Computed values

rMS-RPBEl run on Br4H4O3SZr4 (R3m) (remark: doubtful: it includes the strain energy of another functional's geometry) finished: mixing energy relative to ZrSHBr and ZrOHBr in the R3m structure = -7.256 meV/atom